{"formula": "bare Rh(111) following hydrogen adsorption, 4.0 × 10¹⁴ cm⁻² H added", "case": "0.75 nm^2 surface supercell", "xc": "r2SCAN+rVV10", "remark": "r2SCAN+rVV10's magnetism here may be an artefact", "mean Bader charge before the modification (surface Rh bonded to 1 H of the added atoms) [e]": -0.05, "mean Bader charge after the modification (surface Rh bonded to 1 H of the added atoms) [e]": 0.01, "mean length of the intact back bonds to Rh before the modification (surface Rh bonded to 1 H of the added atoms) [Å]": 2.668, "mean length of the intact back bonds to Rh after the modification (surface Rh bonded to 1 H of the added atoms) [Å]": 2.673}
{"formula": "initially clean rutile TiO2(110) with 5.2 adsorbed HF molecules per nm²", "case": "1.15 nm^2 surface supercell", "xc": "r2SCAN+rVV10", "remark": "a rebuilt layer, which a real surface needn't reach; sensitive to the slab's thickness", "mean Bader charge before the modification (surface O bonded to 2 H of the added atoms) [e]": -1.04, "mean Bader charge after the modification (surface O bonded to 2 H of the added atoms) [e]": -1.20}
{"formula": "aminated monoclinic HfO2(001) (3.8 bridging NH2/nm², 3.8 bridging OH/nm²) after adsorption of 3.8 HCl/nm²", "case": "1.05 nm^2 surface supercell", "xc": "r2SCAN+rVV10", "remark": "a rebuilt layer, which a real surface needn't reach; the starting surface has a lower form", "mean Bader charge before the modification (surface N bonded to 1 H of the added atoms) [e]": -1.33, "mean Bader charge after the modification (surface N bonded to 1 H of the added atoms) [e]": -1.18, "mean length of the intact back bonds to Hf before the modification (surface N bonded to 1 H of the added atoms) [Å]": 2.200, "mean length of the intact back bonds to Hf after the modification (surface N bonded to 1 H of the added atoms) [Å]": 2.361}
{"formula": "bare Al(111) following iodine adsorption, 3.6 × 10¹⁴ cm⁻² I added", "case": "0.83 nm^2 surface supercell", "xc": "r2SCAN+rVV10", "mean Bader charge before the modification (surface Al bonded to 1 I of the added atoms) [e]": 0.01, "mean Bader charge after the modification (surface Al bonded to 1 I of the added atoms) [e]": 0.33, "mean length of the intact back bonds to Al before the modification (surface Al bonded to 1 I of the added atoms) [Å]": 2.833, "mean length of the intact back bonds to Al after the modification (surface Al bonded to 1 I of the added atoms) [Å]": 2.852}
{"formula": "O-covered cubic TaN(100) at a coverage of 2.6 O atoms/nm², starting from the clean surface", "case": "0.77 nm^2 surface supercell", "xc": "r2SCAN+rVV10", "remark": "a rebuilt layer, which a real surface needn't reach; r2SCAN+rVV10's magnetism here may be an artefact; the starting surface has a lower form", "mean Bader charge before the modification (surface Ta bonded to 1 O of the added atoms) [e]": 1.90, "mean Bader charge after the modification (surface Ta bonded to 1 O of the added atoms) [e]": 2.46, "mean length of the intact back bonds to N before the modification (surface Ta bonded to 1 O of the added atoms) [Å]": 2.220, "mean length of the intact back bonds to N after the modification (surface Ta bonded to 1 O of the added atoms) [Å]": 2.232}
{"formula": "fluorinated rutile SnO2 (110) facet with 4.7 × 10¹⁴ terminal F/cm² and 4.7 × 10¹⁴ bridging F/cm², after replacement of 1.6 × 10¹⁴ O/cm² by 2 F each", "case": "1.29 nm^2 surface supercell", "xc": "r2SCAN+rVV10", "remark": "a rebuilt layer, which a real surface needn't reach; sensitive to the slab's thickness", "mean Bader charge before the modification (lifted surface Sn bonded to 2 F of the added atoms) [e]": 2.68, "mean Bader charge after the modification (lifted surface Sn bonded to 2 F of the added atoms) [e]": 2.76, "mean length of the intact back bonds to F, O before the modification (lifted surface Sn bonded to 2 F of the added atoms) [Å]": 2.059, "mean length of the intact back bonds to F, O after the modification (lifted surface Sn bonded to 2 F of the added atoms) [Å]": 2.058}
{"formula": "initially bare Ru(10-10), after adsorbing 17.4 O per nm²", "case": "0.92 nm² cell", "xc": "r2SCAN+rVV10", "remark": "a rebuilt layer, which a real surface needn't reach; r2SCAN+rVV10's magnetism here may be an artefact", "mean Bader charge before the modification (lifted surface Ru bonded to 4 O of the added atoms) [e]": -0.04, "mean Bader charge after the modification (lifted surface Ru bonded to 4 O of the added atoms) [e]": 1.33, "mean length of the intact back bonds to Ru before the modification (lifted surface Ru bonded to 4 O of the added atoms) [Å]": 2.608, "mean length of the intact back bonds to Ru after the modification (lifted surface Ru bonded to 4 O of the added atoms) [Å]": 2.637}
{"formula": "Si(111), H-capped at every top Si atom, with Cl in place of 2.6 H per nm²", "case": "1.15 nm^2 surface supercell", "xc": "r2SCAN+rVV10", "mean Bader charge before the modification (surface Si bonded to 1 Cl of the added atoms) [e]": 0.67, "mean Bader charge after the modification (surface Si bonded to 1 Cl of the added atoms) [e]": 0.58, "mean length of the intact back bonds to Si before the modification (surface Si bonded to 1 Cl of the added atoms) [Å]": 2.346, "mean length of the intact back bonds to Si after the modification (surface Si bonded to 1 Cl of the added atoms) [Å]": 2.346}
{"formula": "bare Ir(111) following iodine adsorption, 1.3 × 10¹⁴ cm⁻² I added", "case": "0.76 nm^2 surface supercell", "xc": "r2SCAN+rVV10", "mean Bader charge before the modification (surface Ir bonded to 1 I of the added atoms) [e]": -0.07, "mean Bader charge after the modification (surface Ir bonded to 1 I of the added atoms) [e]": -0.06, "mean length of the intact back bonds to Ir before the modification (surface Ir bonded to 1 I of the added atoms) [Å]": 2.699, "mean length of the intact back bonds to Ir after the modification (surface Ir bonded to 1 I of the added atoms) [Å]": 2.726}
{"formula": "bare Cu(111) following hydrogen adsorption, 18.2 × 10¹⁴ cm⁻² H added", "case": "0.66 nm^2 surface supercell", "xc": "r2SCAN+rVV10", "mean Bader charge before the modification (surface Cu bonded to 3 H of the added atoms) [e]": -0.03, "mean Bader charge after the modification (surface Cu bonded to 3 H of the added atoms) [e]": 0.28, "mean length of the intact back bonds to Cu before the modification (surface Cu bonded to 3 H of the added atoms) [Å]": 2.513, "mean length of the intact back bonds to Cu after the modification (surface Cu bonded to 3 H of the added atoms) [Å]": 2.537}
{"formula": "HF-adsorbed MgO(100) (surface density 5.7 HF nm⁻², no preadsorbed species)", "case": "1.41 nm^2 surface supercell", "xc": "r2SCAN+rVV10", "remark": "a rebuilt layer, which a real surface needn't reach", "mean Bader charge before the modification (surface Mg bonded to 1 F of the added atoms) [e]": 1.74, "mean Bader charge after the modification (surface Mg bonded to 1 F of the added atoms) [e]": 1.75, "mean length of the intact back bonds to O before the modification (surface Mg bonded to 1 F of the added atoms) [Å]": 2.100, "mean length of the intact back bonds to O after the modification (surface Mg bonded to 1 F of the added atoms) [Å]": 2.101}
{"formula": "(10-10)-oriented β-Si3N4 whose initially bare surface has lost 2 N and gained 3 O at each of 6.0 sites per nm²", "case": "1.32 nm^2 surface supercell", "xc": "r2SCAN+rVV10", "remark": "the slab may be too thin", "mean Bader charge before the modification (surface Si bonded to 1 O of the added atoms) [e]": 3.20, "mean Bader charge after the modification (surface Si bonded to 1 O of the added atoms) [e]": 3.25, "mean length of the intact back bonds to N before the modification (surface Si bonded to 1 O of the added atoms) [Å]": 1.747, "mean length of the intact back bonds to N after the modification (surface Si bonded to 1 O of the added atoms) [Å]": 1.733}
{"formula": "initially bare wurtzite ZnO(10-10) with 8.9 O/nm² each replaced by 2 F", "case": "1.34 nm^2 surface supercell", "xc": "r2SCAN+rVV10", "mean Bader charge before the modification (surface Zn bonded to 1 F of the added atoms) [e]": 1.28, "mean Bader charge after the modification (surface Zn bonded to 1 F of the added atoms) [e]": 1.33, "mean length of the intact back bonds to O before the modification (surface Zn bonded to 1 F of the added atoms) [Å]": 1.953, "mean length of the intact back bonds to O after the modification (surface Zn bonded to 1 F of the added atoms) [Å]": 1.945}
{"formula": "initially bare TiN(100), after adsorbing 22.4 H per nm²", "case": "0.71 nm² cell", "xc": "r2SCAN+rVV10", "remark": "a rebuilt layer, which a real surface needn't reach", "mean Bader charge before the modification (lifted surface N bonded to 3 H of the added atoms) [e]": -1.78, "mean Bader charge after the modification (lifted surface N bonded to 3 H of the added atoms) [e]": -1.19, "mean length of the intact back bonds to Ti before the modification (lifted surface N bonded to 3 H of the added atoms) [Å]": 2.117, "mean length of the intact back bonds to Ti after the modification (lifted surface N bonded to 3 H of the added atoms) [Å]": 2.239}
{"formula": "amorphous Al2O3 with OH (rearranged, 1.8 HF adsorbed per nm²)", "case": "1.11 nm^2 surface supercell", "xc": "r2SCAN+rVV10", "remark": "a rebuilt layer, which a real surface needn't reach; one patch of a glass that a learned potential made", "mean Bader charge before the modification (surface Al bonded to 2 F of the added atoms) [e]": 2.57, "mean Bader charge after the modification (surface Al bonded to 2 F of the added atoms) [e]": 2.60, "mean length of the intact back bonds to O before the modification (surface Al bonded to 2 F of the added atoms) [Å]": 1.834, "mean length of the intact back bonds to O after the modification (surface Al bonded to 2 F of the added atoms) [Å]": 1.795}
{"formula": "amorphous InGaZnO4 with OH (rearranged, 5.2 HCl adsorbed per nm²)", "case": "1.16 nm^2 surface supercell", "xc": "r2SCAN+rVV10", "remark": "a rebuilt layer, which a real surface needn't reach; one patch of a glass that a learned potential made", "mean Bader charge before the modification (surface In bonded to 1 Cl of the added atoms) [e]": 1.98, "mean Bader charge after the modification (surface In bonded to 1 Cl of the added atoms) [e]": 1.94, "mean length of the intact back bonds to O before the modification (surface In bonded to 1 Cl of the added atoms) [Å]": 2.182, "mean length of the intact back bonds to O after the modification (surface In bonded to 1 Cl of the added atoms) [Å]": 2.229}
{"formula": "α-cristobalite SiO2(101) with 4.9 single silanols per nm², after adsorbing 2.5 HF per nm²", "case": "1.63 nm² cell", "xc": "r2SCAN+rVV10", "mean Bader charge before the modification (surface O bonded to 1 H of the added atoms) [e]": -1.45, "mean Bader charge after the modification (surface O bonded to 1 H of the added atoms) [e]": -1.20}
{"formula": "HF-adsorbed GaAs(110) (surface density 4.4 HF nm⁻², no preadsorbed species)", "case": "1.35 nm^2 surface supercell", "xc": "r2SCAN+rVV10", "mean Bader charge before the modification (surface As bonded to 1 H of the added atoms) [e]": -0.63, "mean Bader charge after the modification (surface As bonded to 1 H of the added atoms) [e]": -0.30, "mean length of the intact back bonds to Ga before the modification (surface As bonded to 1 H of the added atoms) [Å]": 2.435, "mean length of the intact back bonds to Ga after the modification (surface As bonded to 1 H of the added atoms) [Å]": 2.444}
{"formula": "O-doped monolayer MoS2, O substituting for S at 8.6 nm⁻²", "case": "1.40 nm^2 surface supercell", "xc": "r2SCAN+rVV10", "mean Bader charge before the modification (surface Mo bonded to 2 O of the added atoms) [e]": 1.33, "mean Bader charge after the modification (surface Mo bonded to 2 O of the added atoms) [e]": 1.56, "mean length of the intact back bonds to S before the modification (surface Mo bonded to 2 O of the added atoms) [Å]": 2.403, "mean length of the intact back bonds to S after the modification (surface Mo bonded to 2 O of the added atoms) [Å]": 2.423}
{"formula": "Si0.5Ge0.5(100)-(2×1) with one H per dimer atom, after substituting I for 4.9 H per nm²", "case": "1.23 nm^2 surface supercell", "xc": "r2SCAN+rVV10", "remark": "one random arrangement of the alloy", "mean Bader charge before the modification (surface Si bonded to 1 I of the added atoms) [e]": 0.91, "mean Bader charge after the modification (surface Si bonded to 1 I of the added atoms) [e]": 0.71, "mean length of the intact back bonds to Ge, Si before the modification (surface Si bonded to 1 I of the added atoms) [Å]": 2.404, "mean length of the intact back bonds to Ge, Si after the modification (surface Si bonded to 1 I of the added atoms) [Å]": 2.416}
{"formula": "bare Pt(111) following hydrogen adsorption, 22.5 × 10¹⁴ cm⁻² H added", "case": "0.80 nm^2 surface supercell", "xc": "r2SCAN+rVV10", "remark": "a rebuilt layer, which a real surface needn't reach; r2SCAN+rVV10's magnetism here may be an artefact", "mean Bader charge before the modification (lifted surface Pt bonded to 6 H of the added atoms) [e]": -0.06, "mean Bader charge after the modification (lifted surface Pt bonded to 6 H of the added atoms) [e]": 0.22, "mean length of the intact back bonds to Pt before the modification (lifted surface Pt bonded to 6 H of the added atoms) [Å]": 2.775, "mean length of the intact back bonds to Pt after the modification (lifted surface Pt bonded to 6 H of the added atoms) [Å]": 2.817}
{"formula": "initially bare (111)-oriented bixbyite In2O3 after a surface uptake of 10.1 × 10¹⁴ H atoms/cm²", "case": "1.78 nm^2 surface supercell", "xc": "r2SCAN+rVV10", "remark": "a rebuilt layer, which a real surface needn't reach; electrons probably enter the slab's conduction band, so it's sensitive to the cell and method", "mean Bader charge before the modification (lifted surface O bonded to 2 H of the added atoms) [e]": -1.26, "mean Bader charge after the modification (lifted surface O bonded to 2 H of the added atoms) [e]": -1.23}
{"formula": "bare Mo(110) following sulfur adsorption, 4.8 × 10¹⁴ cm⁻² S added", "case": "0.84 nm^2 surface supercell", "xc": "r2SCAN+rVV10", "mean Bader charge before the modification (surface Mo bonded to 1 S of the added atoms) [e]": -0.07, "mean Bader charge after the modification (surface Mo bonded to 1 S of the added atoms) [e]": 0.20, "mean length of the intact back bonds to Mo before the modification (surface Mo bonded to 1 S of the added atoms) [Å]": 2.695, "mean length of the intact back bonds to Mo after the modification (surface Mo bonded to 1 S of the added atoms) [Å]": 2.704}
{"formula": "initially bare AlN(10-10), after adsorbing 9.7 HBr per nm²", "case": "0.93 nm² cell", "xc": "r2SCAN+rVV10", "remark": "a rebuilt layer, which a real surface needn't reach", "mean Bader charge before the modification (surface Al bonded to 1 Br of the added atoms) [e]": 2.43, "mean Bader charge after the modification (surface Al bonded to 1 Br of the added atoms) [e]": 2.48, "mean length of the intact back bonds to N before the modification (surface Al bonded to 1 Br of the added atoms) [Å]": 1.810, "mean length of the intact back bonds to N after the modification (surface Al bonded to 1 Br of the added atoms) [Å]": 1.890}